Computed values

According to HSE06 ΔSCF on r2SCAN+rVV10 geometries, a C atom (in C8H13HfO; bonded to 3 C and Hf) of the adsorbed product of the step O-H* + Hf(MeCp)2Me(OMe) → O-Hf(MeCp)Me(OMe)* + MeCpH on monoclinic HfO2(-111) hydroxylated to 2.3 bridged and 2.3 terminal OH groups/nm² (θ = 0.76 nm⁻²) (remark: not checked against measurements; the product may have lower forms) has a core-level C 1s binding-energy shift (relative to C bonded to 3 C and Hf in gaseous Hf(MeCp)2Me(OMe)) of -0.17 eV.
At the PBEsol ΔSCF on r2SCAN+rVV10 geometries level, a C atom (bonded to 3 H and N; one of 4 alike) of intact adsorbed SiH2(NMe2)2 on bare Mo(110) surface (θ = 0.89 nm⁻²) (remark: not checked against measurements) shows a core-level C 1s binding-energy shift (relative to C bonded to 3 H and N in gaseous SiH2(NMe2)2, after adding the adsorbate-free surface's work function) of -0.77 eV.
At the r2SCAN ΔSCF on r2SCAN+rVV10 geometries level, a C atom (in C11H10Co2O5; bonded to O and Co, and to 3 Co of the surface; one of 3 alike) of the adsorbed product of the step CCTBA → CO* + C11H10Co2O5* (CCTBA dissociates at its Co-C bond) on bare Co(0001) surface (θ = 1.19 nm⁻²) (remark: not checked against measurements; the product may have lower forms) shows a core-level C 1s binding-energy shift (relative to C bonded to O and Co in gaseous CCTBA, a mean over 6 such atoms, after adding the adsorbate-free surface's work function) of -2.69 eV, an initial-state part of the C 1s shift (relative to C bonded to O and Co in gaseous CCTBA, a mean over 6 such atoms, after adding the adsorbate-free surface's work function) of 0.25 eV and a final-state (screening) part of the C 1s shift (relative to C bonded to O and Co in gaseous CCTBA, a mean over 6 such atoms, after adding the adsorbate-free surface's work function) of -2.94 eV.
According to PBEsol ΔSCF on r2SCAN+rVV10 geometries, a C atom (in C6H16NSi; bonded to H, 2 C and N; one of 2 alike) of reacted SiH3(NiPr2) (split into C6H16NSi (on Al and N) and H (on Al)) on clean (10-10)-oriented AlN surface (θ = 1.08 nm⁻²) (remark: not checked against measurements; other products may be lower) has a core-level C 1s binding-energy shift (relative to C bonded to H, N and 2 C in gaseous SiH3(NiPr2)) of 0.22 eV.
At the r2SCAN ΔSCF on r2SCAN+rVV10 geometries level, a C atom (in a molecule with no bond to the surface; bonded to 2 H, N and C; one of 2 alike) of intact adsorbed SiH3(NEt2) on α-cristobalite SiO2(101) slab with single (Q3) silanols at a coverage of 4.9 nm⁻² (θ = 0.61 nm⁻²) (remark: not checked against measurements) shows a core-level C 1s binding-energy shift (relative to C bonded to 2 H, N and C in gaseous SiH3(NEt2)) of -0.24 eV, an initial-state part of the C 1s shift (relative to C bonded to 2 H, N and C in gaseous SiH3(NEt2)) of 0.54 eV and a final-state (screening) part of the C 1s shift (relative to C bonded to 2 H, N and C in gaseous SiH3(NEt2)) of -0.78 eV.
According to r2SCAN ΔSCF on r2SCAN+rVV10 geometries, a C atom (in CH3; bonded to 3 H, and to Ge of the surface) of the adsorbed product of the step AlMe2(OiPr) → AlMe(OiPr)* + Me* on bare Ge(100) in the p(2×2) buckled-dimer reconstruction (θ = 0.78 nm⁻²) (remark: not checked against measurements; the product may have lower forms) has a C 1s binding energy shift relative to C bonded to 3 H and Al in gas-phase AlMe2(OiPr) of -0.95 eV, an initial-state part of the C 1s shift (relative to C bonded to 3 H and Al in gaseous AlMe2(OiPr)) of 1.36 eV and a relaxation (final-state) contribution to the C 1s core-level shift relative to C bonded to 3 H and Al in gaseous (CH3)2AlOCH(CH3)2 of -2.31 eV.
According to PBEsol ΔSCF on r2SCAN+rVV10 geometries, a C atom (bonded to O, and to N of the surface) of intact adsorbed CO on (111)-oriented TiN with one NH on every N site of the next growth layer (θ = 1.08 nm⁻²) (remark: not checked against measurements; an idealized termination; a bond of the surface opens) has a C 1s BE shift (after adding the work function of the surface without adsorbates, reference: C attached to O in CO vapor) of -6.07 eV.
At the r2SCAN ΔSCF on r2SCAN+rVV10 geometries level, a C atom (bonded to 3 H and C) of intact adsorbed EtSH on bare Pd(111) (coverage 0.95 per nm²) (remark: not checked against measurements) shows a core-level C 1s binding-energy shift (relative to C bonded to 3 H and C in gaseous EtSH, after adding the adsorbate-free surface's work function) of -0.88 eV, an initial-state part of the C 1s shift (relative to C bonded to 3 H and C in gaseous EtSH, after adding the adsorbate-free surface's work function) of 1.26 eV and a final-state (screening) part of the C 1s shift (relative to C bonded to 3 H and C in gaseous EtSH, after adding the adsorbate-free surface's work function) of -2.14 eV.
At the PBEsol ΔSCF on HSE06 geometries level, a C atom (bonded to 1 H at 1.10 Å and 3 Si at 1.85 to 1.86 Å; bonded to the added H; 0.7 Å into the 4H-SiC from the interface) at a Si vacancy with added 2 H (charge -1; spin moment 1 μB; 2.1 Å into the 4H-SiC from the interface) in a stack of SiO2 on 4H-SiC(11-20) (remark: atoms' shifts narrowly missed their lab check; one small model of the interface; the mean of any spin-split line) shows a C 1s CLS vs. the mean BE inside defect-free 4H-SiC of -0.50 eV.
At the PBEsol ΔSCF on r2SCAN+rVV10 geometries level, a C atom (in C4F5; bonded to F and C, and to O of the surface) of reacted hexafluorobutadiene (split into F (on Ga) and C4F5 (on Ga and O)) on bare β-Ga2O3(010) (coverage 0.73 per nm²) (remark: not checked against measurements; the surface is metastable, as it has a lower form; other products may be lower; less sure, as electrons probably drifted into a level that the hole pulls down) shows a ΔBE(C 1s) vs. C bonded to 2 F and C in C4F6(g) of -0.87 eV.
At the RPBE ΔSCF on r2SCAN+rVV10 geometries level, a C atom (bonded to 3 H and Al, and to W of the surface; one of 3 alike) of intact adsorbed AlMe3 on bare W(110) surface (θ = 0.88 nm⁻²) (remark: not checked against measurements; at best metastable, as a reacted form is lower) shows a C 1s CLS (reference: C bonded to 3 H and Al in TMAl gas, WF of the adsorbate-free surface added) of -1.32 eV.
At the HSE06 ΔSCF on r2SCAN+rVV10 geometries level, a C atom (in C4H12N2Zr; bonded to 3 H and N; one of 4 alike) of the adsorbed product of the step O-H* + O-Zr(NMe2)3* → (O)2Zr(NMe2)2* + HNMe2 (earlier: Zr(NMe2)4 binds at O-H and loses NMe2 as HNMe2) on hydroxylated alpha-phase Al2O3 (0001) with 15.3 × 10¹⁴ bridging OH groups per cm² (θ = 0.73 nm⁻²) (remark: not checked against measurements; the product may have lower forms) shows a C 1s BE shift relative to the average over 8 C atoms with 3 H and one N neighbor in free Zr(NMe2)4 molecules of -1.12 eV.
According to PBEsol ΔSCF on r2SCAN+rVV10 geometries, a C atom (in C5HF6O2; bonded to 3 F and C; one of 2 alike) of reacted hexafluoroacetylacetone (enol) (split into C5HF6O2 (on In and Zn) and H (on O)) on clean surface of InGaZnO4 in the amorphous phase (θ = 0.86 nm⁻²) (remark: not checked against measurements; one small patch, and a learned potential made the glass; other products may be lower; less sure, as electrons probably drifted into a level that the hole pulls down) has a ΔBE(C 1s) relative to the C bonded to 3 F and C in gaseous hfacH, average of 2 such atoms of -0.92 eV.
At the r2SCAN ΔSCF on r2SCAN+rVV10 geometries level, a C atom (bonded to 3 H and Ga; C-Ga 1.98 Å) of intact adsorbed GaMe3 on hydroxylated m-ZrO2(-111) slab with 4.5 bridge-bonded OH per nm² of surface (θ = 0.75 nm⁻²) (remark: not checked against measurements; a bond of the surface opens) shows a C 1s CLS (ref.: C bonded to 3 H and Ga in GaMe3 gas) of -1.72 eV, a carbon 1s initial-state core-level shift relative to C bonded to 3 H and Ga in gaseous GaMe3 of -0.81 eV and a C 1s core-level shift, final-state (screening) term, referenced to C bound to 3 H and Ga in gaseous Ga(CH3)3 of -0.91 eV.
According to PBEsol ΔSCF on r2SCAN+rVV10 geometries, a C atom (in C2F3O2; bonded to 3 F and C) of the adsorbed product of the step OH* + CF3COOH → O2CCF3* + H2O on Y2O3(111) (bixbyite, hydroxylated, bridging OH: 3.1 nm⁻²) (θ = 0.52 nm⁻²) (remark: not checked against measurements; the product may have lower forms; less sure, as electrons probably drifted into a level that the hole pulls down) has a ΔBE(C 1s) vs. C bonded to 3 F and C in CF3COOH(g) of -2.07 eV.
At the r2SCAN ΔSCF on r2SCAN+rVV10 geometries level, a C atom (in C5HF6O2; bonded to 3 F and C; one of 2 alike) of reacted hexafluoroacetylacetone (enol) (split into C5HF6O2 (on Ti) and H (on O)) on pristine (101) facet of anatase TiO2 (θ = 0.86 nm⁻²) (remark: not checked against measurements; other products may be lower) shows a ΔBE(C 1s) relative to the C bonded to 3 F and C in gaseous hfacH, average of 2 such atoms of -1.30 eV, an initial-state part of the C 1s shift (relative to C bonded to 3 F and C in gaseous Hhfac, a mean over 2 such atoms) of -0.13 eV and a final-state (screening) part of the C 1s shift (relative to C bonded to 3 F and C in gaseous Hhfac, a mean over 2 such atoms) of -1.17 eV.
At the PBEsol ΔSCF on r2SCAN+rVV10 geometries level, a C atom (in C2H5; bonded to 3 H and C) of reacted AlEt3 (split into C4H10Al (on Cu and O) and C2H5O (with O from the slab, with no bond to the surface)) on bare Cu2O(111) (coverage 0.81 per nm²) (remark: not checked against measurements; another termination may be more stable; the surface is metastable, as it has a lower form; other products may be lower) shows a C 1s core-level shift with respect to C bound to 3 H and one C in gas-phase triethylaluminum of -0.41 eV.
According to r2SCAN ΔSCF, an Ag-for-Si substitution in 4H-CSi (P63mc, no. 186) (4H polytype, charge -3, on the Si site with 4 C at 1.88 to 1.89 Å, atom: C with 3 Si at 1.79 Å and 1 Ag at 2.14 Å, 2.1 Å from the defect) (remark: such values missed their lab check) has a C 1s BE shift referenced to the same crystallographic site in the pristine host of -2.33 eV, a C 1s BE shift referenced to the mean over C sites in the pristine host of -2.31 eV, a C 1s initial-state CLS vs. the equivalent site in defect-free bulk of -2.16 eV and a final-state relaxation contribution to the C 1s BE shift from the perfect-lattice value at the same site of -0.17 eV.
According to PBEsol ΔSCF on r2SCAN+rVV10 geometries, a C atom (bonded to H and 2 C; one of 3 alike) of intact adsorbed pyridine on clean (110)-oriented NiAl surface (θ = 1.08 nm⁻²) (remark: not checked against measurements; a charge-transfer final state, so the main line may lie higher) has a core-level C 1s binding-energy shift (relative to C bonded to H and 2 C in gaseous pyridine, a mean over 3 such atoms, after adding the adsorbate-free surface's work function) of -0.99 eV.
According to PBEsol ΔSCF on r2SCAN+rVV10 geometries, a C atom (bonded to H and 2 C; one of 4 alike) of intact adsorbed HfCp(NMe2)3 on uncovered (111) face of CoSi2 with a terminal silicon–cobalt–silicon trilayer (θ = 0.91 nm⁻²) (remark: not checked against measurements; partly dissociated, with a bond stretched by over 18%; the hole is probably overscreened in this small cell; a charge-transfer final state, so the main line may lie higher) has a core-level C 1s binding-energy shift (relative to C bonded to H, 2 C and Hf in gaseous HfCp(NMe2)3, after adding the adsorbate-free surface's work function) of -0.69 eV.
At the HSE06 ΔSCF on r2SCAN+rVV10 geometries level, a C atom (in C8H8O2Ru; bonded to H, 2 C and Ru; C-C 1.43 to 1.51 Å, C-Ru 2.23 Å; one of 2 alike) of the adsorbed product of the step Ru(chd)(CO)3 → Ru(chd)(CO)2* + CO (chd = 1,3-cyclohexadiene) on (0001)-oriented β-Si3N4 with surface concentrations of 6.0 × 10¹⁴ NH2/cm² and 6.0 × 10¹⁴ NH/cm² (θ = 0.67 nm⁻²) (remark: not checked against measurements; the product may have lower forms) shows a core-level C 1s binding-energy shift (relative to C bonded to H, 2 C and Ru in gaseous Ru(chd)(CO)3, C-C 1.43 to 1.51 Å, C-Ru 2.22 Å) of -2.15 eV.
At the r2SCAN ΔSCF on r2SCAN+rVV10 geometries level, a C atom (in C5H5Ru; bonded to H, 2 C and Ru; one of 5 alike) of the adsorbed product of the step RuCp2 → Ru(C5H5)* + C5H5* on bare Al(111) surface (θ = 0.91 nm⁻²) (remark: not checked against measurements; the product may have lower forms) shows an EB(C 1s) + Φ(adsorbate-free surface) − EB(C 1s, C bonded to H, 2 C and Ru in RuCp2 gas) of -1.33 eV, an initial-state part of the C 1s shift (relative to C bonded to H, 2 C and Ru in gaseous RuCp2, after adding the adsorbate-free surface's work function) of 0.88 eV and a final-state (screening) part of the C 1s shift (relative to C bonded to H, 2 C and Ru in gaseous RuCp2, after adding the adsorbate-free surface's work function) of -2.21 eV.
According to r2SCAN ΔSCF on r2SCAN+rVV10 geometries, a C atom (in C7H9Ru; bonded to 3 C and Ru) of the adsorbed product of the step Ru(EtCp)2 → Ru(EtCp)* + EtCp* on bare Ir(111) surface (θ = 0.98 nm⁻²) (remark: not checked against measurements; the product may have lower forms) has a core-level C 1s binding-energy shift (relative to C bonded to 3 C and Ru in gaseous Ru(EtCp)2, after adding the adsorbate-free surface's work function) of 0.07 eV, an initial-state part of the C 1s shift (relative to C bonded to 3 C and Ru in gaseous Ru(EtCp)2, after adding the adsorbate-free surface's work function) of 2.19 eV and a final-state (screening) part of the C 1s shift (relative to C bonded to 3 C and Ru in gaseous Ru(EtCp)2, after adding the adsorbate-free surface's work function) of -2.12 eV.
According to HSE06 ΔSCF on r2SCAN geometries, a C-for-O substitution adjacent to a Ta-for-Hf substitution in ordered Hf0.5Zr0.5O2 (Pc, no. 7) (polar orthorhombic phase, Hf and Zr in alternate (001) planes, charge +3, on the O site with 2 Hf at 2.04 to 2.13 Å and 1 Zr at 2.17 Å, atom: C with 2 O at 1.49 to 1.51 Å, 1 Ta at 2.04 Å and 1 Hf at 2.29 Å, part of the defect) (remark: such values missed their lab check) has a C 1s core-level binding energy shift relative to substitutional C on the O site in charge state -2 of 6.12 eV.